First-principles data

Ga₂O₃ with an amorphous structure, Ga atom (with a share of the trapped electrons; neighbours O at 1.94, 1.94, 1.96 and 2.10 Å; nearest metal Ga at 2.40 Å; 1.88 Å from the defect) at an O vacancy holding one H (charge -1; as H on metal; the missing O was bonded to 3 Ga; nearest metals Ga at 1.6 Å, Ga at 1.9 Å, Ga at 2.1 Å, Ga at 3.2 Å and Ga at 3.4 Å) by LAK ΔSCF on r2SCAN geometries (remark: not checked against measurements; a learned potential made the glass; metals trap two of the electrons; without the cell's charged background, about 0.2 eV higher per unit of positive charge) -> ΔE_B(Ga 2p) with respect to the pristine-film Ga average -0.25 eV